Simulation summary

r2SCAN+rVV10 and r2SCAN gives W2SeS3 (P-6m2) (remark: signs depend on the cell's orientation) a piezoelectric strain coefficient d22 of 0.0 pC/N.
r2SCAN predicts that CdSiAsP (Cc) (remark: signs depend on the cell's orientation) has a piezoelectric strain coefficient d11 of -0.9 pC/N, a piezoelectric strain coefficient d12 of 0.1 pC/N, a piezoelectric strain coefficient d13 of 0.7 pC/N, a piezoelectric strain coefficient d15 of -3.1 pC/N, a piezoelectric strain coefficient d24 of 3.2 pC/N and a piezoelectric strain coefficient d26 of 0.4 pC/N.
r2SCAN gives ordered Mg0.5Hg0.25Zn0.25S (I-42m) (remark: signs depend on the cell's orientation) a piezoelectric strain coefficient d14 of -9.5 pC/N and a piezoelectric strain coefficient d36 of -10.1 pC/N.
r2SCAN+rVV10 and r2SCAN predicts that CuAuGa2Te4 (I-4) (remark: signs depend on the cell's orientation) has a piezoelectric strain coefficient d14 of 0.7 pC/N, a piezoelectric strain coefficient d15 of 2.1 pC/N, a piezoelectric strain coefficient d31 of 1.1 pC/N and a piezoelectric strain coefficient d36 of 3.1 pC/N.
PBEsol+U predicts that VMo3Se8 (P-6m2) (remark: signs depend on the cell's orientation) has a piezoelectric strain coefficient d22 of 1.4 pC/N.
r2SCAN predicts that Hg(OH)F (mercury(II) hydroxide fluoride) (P2_12_12_1) (remark: signs depend on the cell's orientation) has a piezoelectric strain coefficient d14 of 0.7 pC/N, a piezoelectric strain coefficient d25 of 3.8 pC/N and a piezoelectric strain coefficient d36 of 0.7 pC/N.
r2SCAN gives Ge2ON2 (Imm2) (remark: signs depend on the cell's orientation) a piezoelectric strain coefficient d15 of 2.0 pC/N, a piezoelectric strain coefficient d24 of 7.6 pC/N, a piezoelectric strain coefficient d31 of -0.2 pC/N, a piezoelectric strain coefficient d32 of 1.3 pC/N and a piezoelectric strain coefficient d33 of -1.0 pC/N.
r2SCAN gives LaInTeO6 (P312) (remark: signs depend on the cell's orientation) a piezoelectric strain coefficient d14 of -0.8 pC/N and a piezoelectric strain coefficient d22 of 2.6 pC/N.
r2SCAN predicts that orthorhombic Sr2ScGaO5 (remark: signs depend on the cell's orientation) has a piezoelectric strain coefficient d15 of -8.4 pC/N, a piezoelectric strain coefficient d24 of -1.7 pC/N, a piezoelectric strain coefficient d31 of -5.5 pC/N, a piezoelectric strain coefficient d32 of -1.1 pC/N and a piezoelectric strain coefficient d33 of 3.4 pC/N.
r2SCAN+U and HSE06 gives Bi2MnInO6 (P1) (remark: signs depend on the cell's orientation) a piezoelectric strain coefficient d11 of 7.6 pC/N, a piezoelectric strain coefficient d12 of -23.8 pC/N, a piezoelectric strain coefficient d13 of -5.1 pC/N, a piezoelectric strain coefficient d14 of -7.2 pC/N, a piezoelectric strain coefficient d15 of -14.4 pC/N and a piezoelectric strain coefficient d16 of 32.2 pC/N.
r2SCAN+U and HSE06 gives FeW3(PO4)6 (P1) (remark: signs depend on the cell's orientation) a piezoelectric strain coefficient d31 of 1.9 pC/N, a piezoelectric strain coefficient d32 of 1.6 pC/N, a piezoelectric strain coefficient d33 of -2.6 pC/N, a piezoelectric strain coefficient d34 of 1.2 pC/N, a piezoelectric strain coefficient d35 of -0.6 pC/N and a piezoelectric strain coefficient d36 of -0.2 pC/N.
r2SCAN gives Tb3CuSnS7 (P63) (remark: signs depend on the cell's orientation) a piezoelectric strain coefficient d14 of 2.2 pC/N, a piezoelectric strain coefficient d15 of 5.4 pC/N, a piezoelectric strain coefficient d31 of 7.2 pC/N and a piezoelectric strain coefficient d33 of -21.0 pC/N.